AlZnAsSe (R3m, rhombohedral) by r2SCAN+rVV10 => lattice thermal conductivity along a at 300 K by the Boltzmann equation in r2SCAN 20.42 W/(m K), lattice thermal conductivity along b at 300 K by the Boltzmann equation in r2SCAN 20.42 W/(m K), lattice thermal conductivity along c at 300 K by the Boltzmann equation in r2SCAN 16.88 W/(m K), free path beyond which half of the heat is carried at 300 K by the Boltzmann equation in r2SCAN 91.7 nm, mean lattice thermal conductivity with one isotope of each element at 300 K by the Boltzmann equation in r2SCAN 20.15 W/(m K), share of the heat-carrying phonons' scattering that is by four-phonon collisions at 300 K by the Boltzmann equation in r2SCAN 13.0 %
Nb2Ni3Se8 (Pbam) by r²SCAN => lattice thermal conductivity along a at 300 K by the Boltzmann equation in r2SCAN 3.98 W/(m K), lattice thermal conductivity along b at 300 K by the Boltzmann equation in r2SCAN 2.60 W/(m K), lattice thermal conductivity along c at 300 K by the Boltzmann equation in r2SCAN 18.41 W/(m K), free path beyond which half of the heat is carried at 300 K by the Boltzmann equation in r2SCAN 67.1 nm, mean lattice thermal conductivity with one isotope of each element at 300 K by the Boltzmann equation in r2SCAN 8.63 W/(m K), share of the heat-carrying phonons' scattering that is by four-phonon collisions at 300 K by the Boltzmann equation in r2SCAN 3.8 %
AlLa₃S₆ (Cmc2₁, orthorhombic) by r2SCAN+rVV10 => lattice thermal conductivity along a at 300 K by the Boltzmann equation in r2SCAN 3.33 W/(m K), lattice thermal conductivity along b at 300 K by the Boltzmann equation in r2SCAN 2.82 W/(m K), lattice thermal conductivity along c at 300 K by the Boltzmann equation in r2SCAN 3.92 W/(m K), free path beyond which half of the heat is carried at 300 K by the Boltzmann equation in r2SCAN 83.0 nm, mean lattice thermal conductivity with one isotope of each element at 300 K by the Boltzmann equation in r2SCAN 3.37 W/(m K), share of the heat-carrying phonons' scattering that is by four-phonon collisions at 300 K by the Boltzmann equation in r2SCAN 4.0 %
strontium gallate (P6₃, hexagonal) by r²SCAN => lattice thermal conductivity along a at 300 K by the Boltzmann equation in r2SCAN 1.05 W/(m K), lattice thermal conductivity along b at 300 K by the Boltzmann equation in r2SCAN 1.05 W/(m K), lattice thermal conductivity along c at 300 K by the Boltzmann equation in r2SCAN 1.12 W/(m K), free path beyond which half of the heat is carried at 300 K by the Boltzmann equation in r2SCAN 7.7 nm, mean lattice thermal conductivity with one isotope of each element at 300 K by the Boltzmann equation in r2SCAN 1.08 W/(m K), share of the heat-carrying phonons' scattering that is by four-phonon collisions at 300 K by the Boltzmann equation in r2SCAN 15.9 %
Na₅SiAs₃ (P2₁/c, monoclinic) by r²SCAN => lattice thermal conductivity along a at 300 K by the Boltzmann equation in r2SCAN 0.78 W/(m K), lattice thermal conductivity along b at 300 K by the Boltzmann equation in r2SCAN 0.64 W/(m K), lattice thermal conductivity along c at 300 K by the Boltzmann equation in r2SCAN 0.64 W/(m K), free path beyond which half of the heat is carried at 300 K by the Boltzmann equation in r2SCAN 6.8 nm, mean lattice thermal conductivity with one isotope of each element at 300 K by the Boltzmann equation in r2SCAN 0.68 W/(m K), share of the heat-carrying phonons' scattering that is by four-phonon collisions at 300 K by the Boltzmann equation in r2SCAN 20.0 %
AlCuSiSe₄ (I4̄, tetragonal) by r2SCAN+rVV10 => lattice thermal conductivity along a at 300 K by the Boltzmann equation in r2SCAN 5.91 W/(m K), lattice thermal conductivity along b at 300 K by the Boltzmann equation in r2SCAN 5.91 W/(m K), lattice thermal conductivity along c at 300 K by the Boltzmann equation in r2SCAN 8.07 W/(m K), free path beyond which half of the heat is carried at 300 K by the Boltzmann equation in r2SCAN 112.6 nm, mean lattice thermal conductivity with one isotope of each element at 300 K by the Boltzmann equation in r2SCAN 6.75 W/(m K), share of the heat-carrying phonons' scattering that is by four-phonon collisions at 300 K by the Boltzmann equation in r2SCAN 8.9 %
hexagonal antiperovskite BiBa₃N by r²SCAN => lattice thermal conductivity along a at 300 K by the Boltzmann equation in r2SCAN 0.72 W/(m K), lattice thermal conductivity along b at 300 K by the Boltzmann equation in r2SCAN 0.72 W/(m K), lattice thermal conductivity along c at 300 K by the Boltzmann equation in r2SCAN 2.39 W/(m K), free path beyond which half of the heat is carried at 300 K by the Boltzmann equation in r2SCAN 7.0 nm, mean lattice thermal conductivity with one isotope of each element at 300 K by the Boltzmann equation in r2SCAN 1.28 W/(m K), share of the heat-carrying phonons' scattering that is by four-phonon collisions at 300 K by the Boltzmann equation in r2SCAN 15.1 %
SnIn₂MgAs₄ (I4̄2m, tetragonal) by r2SCAN+rVV10 => lattice thermal conductivity along a at 300 K by the Boltzmann equation in r2SCAN 12.69 W/(m K), lattice thermal conductivity along b at 300 K by the Boltzmann equation in r2SCAN 12.69 W/(m K), lattice thermal conductivity along c at 300 K by the Boltzmann equation in r2SCAN 12.55 W/(m K), free path beyond which half of the heat is carried at 300 K by the Boltzmann equation in r2SCAN 273.3 nm, mean lattice thermal conductivity with one isotope of each element at 300 K by the Boltzmann equation in r2SCAN 12.74 W/(m K), share of the heat-carrying phonons' scattering that is by four-phonon collisions at 300 K by the Boltzmann equation in r2SCAN 13.6 %
thorium(IV) selenide (Pnma, orthorhombic) by r2SCAN+rVV10 => lattice thermal conductivity along a at 300 K by the Boltzmann equation in r2SCAN 1.81 W/(m K), lattice thermal conductivity along b at 300 K by the Boltzmann equation in r2SCAN 1.53 W/(m K), lattice thermal conductivity along c at 300 K by the Boltzmann equation in r2SCAN 1.56 W/(m K), free path beyond which half of the heat is carried at 300 K by the Boltzmann equation in r2SCAN 16.6 nm, mean lattice thermal conductivity with one isotope of each element at 300 K by the Boltzmann equation in r2SCAN 1.66 W/(m K), share of the heat-carrying phonons' scattering that is by four-phonon collisions at 300 K by the Boltzmann equation in r2SCAN 8.6 %
Y₂BaTe₄ (Pnma, orthorhombic) by r²SCAN => lattice thermal conductivity along a at 300 K by the Boltzmann equation in r2SCAN 1.06 W/(m K), lattice thermal conductivity along b at 300 K by the Boltzmann equation in r2SCAN 2.52 W/(m K), lattice thermal conductivity along c at 300 K by the Boltzmann equation in r2SCAN 1.28 W/(m K), free path beyond which half of the heat is carried at 300 K by the Boltzmann equation in r2SCAN 20.9 nm, mean lattice thermal conductivity with one isotope of each element at 300 K by the Boltzmann equation in r2SCAN 1.64 W/(m K), share of the heat-carrying phonons' scattering that is by four-phonon collisions at 300 K by the Boltzmann equation in r2SCAN 9.7 %
HfSr₂O₄ (P4₂/ncm, tetragonal) by r²SCAN => lattice thermal conductivity along a at 300 K by the Boltzmann equation in r2SCAN 2.75 W/(m K), lattice thermal conductivity along b at 300 K by the Boltzmann equation in r2SCAN 2.75 W/(m K), lattice thermal conductivity along c at 300 K by the Boltzmann equation in r2SCAN 1.53 W/(m K), free path beyond which half of the heat is carried at 300 K by the Boltzmann equation in r2SCAN 6.2 nm, mean lattice thermal conductivity with one isotope of each element at 300 K by the Boltzmann equation in r2SCAN 2.35 W/(m K), share of the heat-carrying phonons' scattering that is by four-phonon collisions at 300 K by the Boltzmann equation in r2SCAN 11.3 %
NaGeSbO5 (C2/c) by r2SCAN+rVV10 => lattice thermal conductivity along a at 300 K by the Boltzmann equation in r2SCAN 3.44 W/(m K), lattice thermal conductivity along b at 300 K by the Boltzmann equation in r2SCAN 2.85 W/(m K), lattice thermal conductivity along c at 300 K by the Boltzmann equation in r2SCAN 3.90 W/(m K), free path beyond which half of the heat is carried at 300 K by the Boltzmann equation in r2SCAN 15.7 nm, mean lattice thermal conductivity with one isotope of each element at 300 K by the Boltzmann equation in r2SCAN 3.57 W/(m K), share of the heat-carrying phonons' scattering that is by four-phonon collisions at 300 K by the Boltzmann equation in r2SCAN 23.1 %
defect chalcopyrite zinc gallium telluride by r²SCAN => lattice thermal conductivity along a at 300 K by the Boltzmann equation in r2SCAN 5.44 W/(m K), lattice thermal conductivity along b at 300 K by the Boltzmann equation in r2SCAN 5.44 W/(m K), lattice thermal conductivity along c at 300 K by the Boltzmann equation in r2SCAN 6.28 W/(m K), free path beyond which half of the heat is carried at 300 K by the Boltzmann equation in r2SCAN 98.3 nm, mean lattice thermal conductivity with one isotope of each element at 300 K by the Boltzmann equation in r2SCAN 5.86 W/(m K), share of the heat-carrying phonons' scattering that is by four-phonon collisions at 300 K by the Boltzmann equation in r2SCAN 7.8 %
WLa₆O₁₂ (R3̄, rhombohedral) by r²SCAN => lattice thermal conductivity along a at 300 K by the Boltzmann equation in r2SCAN 3.36 W/(m K), lattice thermal conductivity along b at 300 K by the Boltzmann equation in r2SCAN 3.36 W/(m K), lattice thermal conductivity along c at 300 K by the Boltzmann equation in r2SCAN 4.44 W/(m K), free path beyond which half of the heat is carried at 300 K by the Boltzmann equation in r2SCAN 33.8 nm, mean lattice thermal conductivity with one isotope of each element at 300 K by the Boltzmann equation in r2SCAN 3.72 W/(m K), share of the heat-carrying phonons' scattering that is by four-phonon collisions at 300 K by the Boltzmann equation in r2SCAN 6.1 %
CdCu₂GeTe₂S₂ (C2, monoclinic) by r2SCAN+rVV10 => lattice thermal conductivity along a at 300 K by the Boltzmann equation in r2SCAN 3.94 W/(m K), lattice thermal conductivity along b at 300 K by the Boltzmann equation in r2SCAN 4.13 W/(m K), lattice thermal conductivity along c at 300 K by the Boltzmann equation in r2SCAN 4.14 W/(m K), free path beyond which half of the heat is carried at 300 K by the Boltzmann equation in r2SCAN 131.1 nm, mean lattice thermal conductivity with one isotope of each element at 300 K by the Boltzmann equation in r2SCAN 4.03 W/(m K), share of the heat-carrying phonons' scattering that is by four-phonon collisions at 300 K by the Boltzmann equation in r2SCAN 13.6 %
magnesium metaborate (C2/c, monoclinic) by r²SCAN => lattice thermal conductivity along a at 300 K by the Boltzmann equation in r2SCAN 15.89 W/(m K), lattice thermal conductivity along b at 300 K by the Boltzmann equation in r2SCAN 19.68 W/(m K), lattice thermal conductivity along c at 300 K by the Boltzmann equation in r2SCAN 30.26 W/(m K), free path beyond which half of the heat is carried at 300 K by the Boltzmann equation in r2SCAN 33.8 nm, mean lattice thermal conductivity with one isotope of each element at 300 K by the Boltzmann equation in r2SCAN 21.62 W/(m K), share of the heat-carrying phonons' scattering that is by four-phonon collisions at 300 K by the Boltzmann equation in r2SCAN 7.0 %